Si(100) 2×1 with both atoms of every dimer bearing one Cl, etch step (*Si)2(*SiCl)GeCl + HCl(g) → (*Si)(*SiCl)GeCl2 + *SiH (HCl breaking the Ge-Si back bond; Ge in place of the reacting Si atom), 1.18 nm^2 surface supercell
functional: r²SCAN+rVV10
germanium-chlorine distance in the transition-state geometry, for the bond that forms: 3.01 Å
silicon-hydrogen distance in the transition-state geometry, for the bond that forms: 1.68 Å
chlorine-hydrogen distance in the transition-state geometry, for the bond that breaks: 1.83 Å
germanium-silicon distance in the transition-state geometry, for the bond that breaks: 2.77 Å
lower bound on the imaginary frequency of the transition state: 486 1/cm

sp²-bonded a-BN, reaction B-N + NH3 → B-NH2 + H-N of one molecule with one B-N bond, single typical site: bond length 1.47 Å, B under attack with 3 N neighbors, departing N with 3 B neighbors and angles to the bond of 110° and 122°
functional: PBE0-D3(BJ) on r²SCAN+rVV10 geometries
remark: the same calculation in r2SCAN+rVV10 missed its lab check on reaction energies; the glass is a bond-switching model; other bonds change too; the attacked bond doesn't fully break
E(product) − E(empty glass) − E(free molecule): 0.53 eV

α-cristobalite SiO2(101) with 4.9 single silanols per nm², C atom (in C10H29N4Ta; bonded to N and 3 C) of reacted Ta(NtBu)(NMe2)3 (turned into C10H29N4Ta (with H2 from the slab, on O)), coverage 0.61 per nm²
functional: r²SCAN ΔSCF on r²SCAN+rVV10 geometries
remark: its lab check passed, but had no case like this; other products may be lower
C 1s XPS binding energy referred to the vacuum level of the surface before adsorption and calibrated to a single measured peak: 291.65 eV

O dangling bond (backed by one Si) with added H near the interface of SiO2 on the polar faces of 4H-SiC, 3.3 Å from interface 1 on the amorphous SiO₂ side, Si-face (0001) 4H-SiC/SiO₂ interface
functional: hybrid DFT (HSE06)
remark: one site in one model; shallow levels aren't counted; a lower structure may be missing
charge state of lowest formation energy for E_F from E_v to E_c of 4H-SiC: 0.00 e

amorphous HfO2 with 6.7 OH per nm², reaction ethanedithiol → C2H5S2* + H* (by S-H scission; ethanedithiol = 1,2-ethanedithiol), 1.19 nm² cell, gas at 10 Pa
functional: transition-state theory on r²SCAN+rVV10
remark: this method missed its lab check on sticking probabilities; one patch of a glass that a learned potential made; the product can fall back, so it assumes a further step that takes 1 s; with estimated vibrations
log10(net TOF / s⁻¹) at 150 °C, without competing reactions: -3.3
log10(net TOF / s⁻¹) at 250 °C, without competing reactions: -5.1
log10(net TOF / s⁻¹) at 350 °C, without competing reactions: -6.5
log10(net TOF / s⁻¹) at 450 °C, without competing reactions: -7.5

amorphous phase of PtSi, generated by melt quenching
functional: DFT-PBEsol
remark: a learned potential made the glass
DOS at the Fermi level: 0.30 states/(eV atom)
energy above the Pnma crystal: 0.203 eV/atom

an isolated pair of neutral Cr and Bi atoms, lowest electronic state found, spin-unrestricted
functional: scalar-relativistic r²SCAN
expectation value of S² at a separation of 0.3 Å: 3.75
expectation value of S² at a separation of 0.35 Å: 0.76
expectation value of S² at a separation of 0.4 Å: 0.76
expectation value of S² at a separation of 0.45 Å: 0.76
expectation value of S² at a separation of 0.5 Å: 0.75
expectation value of S² at a separation of 0.6 Å: 0.76

non-crystalline In–Ga–Zn oxide with [In]:[Ga]:[Zn] = 3:1:1, O atom (bonded to 4 In at 2.11 to 2.40 Å), pristine structure from quench run 3
functional: LAK on r²SCAN geometries
remark: such values missed their lab check; a learned potential made the glass
¹⁷O quadrupolar coupling constant C_Q: 2.79 MHz

two-atom system of uncharged Rb and Lu in free space, spin-polarized (unrestricted), lowest state found
functional: scalar-relativistic Hartree-Fock
remark: unlike r2SCAN's
net number of unpaired electrons at 1.3 Å: 2
net number of unpaired electrons at 1.4 Å: 2
net number of unpaired electrons at 1.5 Å: 2

surface reaction EtCpH(ads) → EtCp(ads) + H(ads) on Ru(10-11), EtCpH: 1-ethylcyclopentadiene
functional: harmonic transition-state theory on rev-vdW-DF2
remark: this method missed its lab check on barriers
base-10 logarithm of the forward reaction rate constant in s⁻¹ at 200 °C: 11.0
base-10 logarithm of the forward reaction rate constant in s⁻¹ at 300 °C: 11.5
base-10 logarithm of the forward reaction rate constant in s⁻¹ at 400 °C: 11.8
log₁₀(k_−1/s⁻¹), reverse step, per site with θ = 1 for each reacting adsorbate, T = 300 °C: 4.7
log10 of the reactive sticking coefficient at 300 °C: 0.0

the reaction CH3CNCH3* → CH3CNCH2* + H* on Al/Rh-terminated RhAl(110)
functional: r²SCAN+rVV10//rev-vdW-DF2
remark: not checked against measurements
reaction energy E_rxn, non-interacting separate adsorbates: 0.67 eV

gas-phase reaction GeCl3(NH2) → GeCl2(NH2) + Cl
functional: a collision-limit estimate on CCSD(T)//PBE0-D3(BJ)
remark: not checked against measurements
upper limit of log10 k∞ (k∞ in s⁻¹) at 200 °C: -24.7
upper limit of log10 k∞ (k∞ in s⁻¹) at 300 °C: -17.4
upper limit of log10 k∞ (k∞ in s⁻¹) at 400 °C: -12.3

formation of NH₂NH* and HCl* from N₂H₄* and Cl* on the (001) facet of β-Mo₂N terminated by both molybdenum and nitrogen
functional: r²SCAN+rVV10//rev-vdW-DF2
remark: the same calculation in rev-vdW-DF2 missed its lab check; a lower minimum lies just before the saddle; no saddle, and the path may rise further
activation energy along the proposed path, from separately adsorbed reactants: 1.60 eV

*Ni(CO) → *Ni + *CO on NiSi(111), Ni/Si-terminated
functional: optB88-vdW//rev-vdW-DF2
remark: the same calculation in rev-vdW-DF2 missed its lab check
activation energy (E_a) relative to the adsorbed reactant state: 1.30 eV

amorphous In-Ga-Zn oxide (In:Ga:Zn = 5:1:3), O atom (bonded to 1 In, 1 Ga and 2 Zn; 3.41 Å from the defect) at an O vacancy (charge 0; the missing O was bonded to 3 In and 1 Ga; nearest metals In at 2.0 Å, In at 2.1 Å, In at 2.3 Å, Ga at 2.6 Å and In at 3.5 Å)
functional: DFT (r2SCAN)
remark: such values missed their lab check; a learned potential made the glass; it may ionize in a larger cell
¹⁷O quadrupolar coupling constant C_Q: 3.39 MHz
electric-field-gradient (EFG) asymmetry η: 0.33

the reaction SiClF3* → SiClF2* + F* on Ru/Si-terminated CsCl-type RuSi(110)
functional: harmonic transition-state theory on rev-vdW-DF2
remark: this method missed its lab check on barriers; the saddle is mainly another motion than the bond's breaking
base-10 logarithm of the forward reaction rate constant in s⁻¹ at 200 °C: 3.1
base-10 logarithm of the forward reaction rate constant in s⁻¹ at 300 °C: 4.6
base-10 logarithm of the forward reaction rate constant in s⁻¹ at 400 °C: 5.7
log₁₀(k_−1/s⁻¹), reverse step, per site with θ = 1 for each reacting adsorbate, T = 300 °C: 0.0
log10 of the reactive sticking coefficient at 300 °C: -9.1

gaseous GaF3(C2H4), name: (ethylene)trifluorogallium
functional: ωB97M-V//ωB97X-D3(BJ)
C 2p contribution to the orbital from which the electron is removed in vertical ionisation: 68 %
F 2p contribution to the orbital from which the electron is removed in vertical ionisation: 27 %
rms radius of the hole orbital for vertical ionization: 1.8 Å

two-atom system of uncharged Na and Ga in free space, lowest-energy electronic state found
functional: scalar-relativistic r²SCAN
excitation energy from the lowest to the next electron configuration found at 2.6 Å: 0.24 eV

F⁻ formation from gaseous CHF₂CH₂ by electron-induced ion-pair dissociation, leaving C₂H₃F⁺, parent molecule: 2,2-difluoroethyl radical
functional: CCSD(T)//ωB97X-D3(BJ)
remark: not checked against measurements
0 K thermochemical threshold energy: 9.18 eV

non-crystalline In–Ga–Zn oxide with [In]:[Ga]:[Zn] = 10:1:1, In atom (bonded to 5 O and 1 H; to 6 O without the defect; 1.93 Å from the defect) at an O vacancy holding two H (charge 0; as two H on metals; the missing O was bonded to 2 In, 1 Ga and 1 Zn; nearest metals Ga at 2.2 Å, Zn at 2.2 Å, In at 2.2 Å, In at 2.3 Å and In at 3.6 Å)
functional: DFT (r2SCAN)
remark: not checked against measurements; a learned potential made the glass; with the core hole its sign may differ
initial-state indium 1s core-electron binding energy minus its mean value in the film without defects: 0.47 eV
initial-state In 1s core-level shift (CLS) from the same atom's binding energy in the pristine structure: 0.30 eV

Pca2₁ Hf₀.₅Zr₀.₅O₂ with 18.8% Y on cation sites, compensated by vacancies on 4.69% of O sites, zero stress, single Hf₁₃Zr₁₃Y₆O₆₁ SQS, single domain, axis 1 ∥ long axis, axis 3 ∥ P (fluorite reference)
functional: DFT (r2SCAN)
remark: not checked against measurements; the polar phase is strongly distorted; a more distorted form of the stress-free polar phase is lower
piezoelectric stress coefficient e31: -0.32 C/m2
piezoelectric stress coefficient e32: -0.79 C/m2
piezoelectric stress coefficient e15: 0.07 C/m2
piezoelectric stress coefficient e24: 0.67 C/m2

reaction Ta(N(CH3)2)2(NH)* → Ta(HN(CH3)2)(N(CH3)2)N* on N-terminated ε-TaN(10-11)
functional: RPBE//rev-vdW-DF2
activation energy (E_a) relative to the adsorbed reactant state: 1.53 eV

gaseous AsOCl, name: chlorooxoarsenic
functional: ωB97M-V without VV10//ωB97X-D3(BJ)
remark: not checked against measurements
mean static electronic polarisability: 6.86 Å^3

gas-phase dissociative ionization e⁻ + GeMe3Et → GeMe3 + C2H5⁺ + 2 e⁻
functional: ωB97M-V//ωB97X-D3(BJ)
remark: not checked against measurements
0 K thermochemical threshold energy: 11.26 eV